DFT results

YInF6 (space group P21/m) was studied in r2SCAN+rVV10, where its ΔH<sub>f</sub> equals -3.68 eV/atom.
In the lab, BaCN2 (phase not stated) shows a formation enthalpy of -63.6 kcal/mol (298 K). BaCN<sub>2</sub> (space group #140) was studied in r²SCAN, where its ΔH<sub>f</sub> equals -0.94 eV/atom.
Within r2SCAN+rVV10, TlOCl (space group #59) is found to have a ΔH<sub>f</sub> of -0.89 eV/atom.
Within r²SCAN, K5GdO4 (space group Pmmn) is found to have a ΔH<sub>f</sub> of -1.85 eV/atom.
Within r²SCAN, TaO(AsO4) (space group P4/n) is found to have a ΔH<sub>f</sub> of -2.21 eV/atom.
Within r2SCAN+rVV10, Cs2HgF4 (space group I4/mmm) is found to have a ΔH<sub>f</sub> of -2.46 eV/atom.
Within r2SCAN+rVV10, RbBaH3 (space group R-3) is found to have a ΔH<sub>f</sub> of -0.39 eV/atom.
Within HSE06+D3, NbTe<sub>2</sub>I<sub>2</sub> (space group #2) is found to have a ΔH<sub>f</sub> of -0.45 eV/atom.
SrAgSF (space group #129) was studied in r²SCAN, where its ΔH<sub>f</sub> equals -2.27 eV/atom.
Within r2SCAN+rVV10, Li<sub>2</sub>PbCl<sub>6</sub> (space group #162) is found to have a ΔH<sub>f</sub> of -1.41 eV/atom.
Cs3BeF5 (space group I4/mcm) was studied in r²SCAN, where its ΔH<sub>f</sub> equals -3.21 eV/atom.
TiNb3Ni12 (space group Pmm2) was studied in r²SCAN, where its ΔH<sub>f</sub> equals -0.31 eV/atom.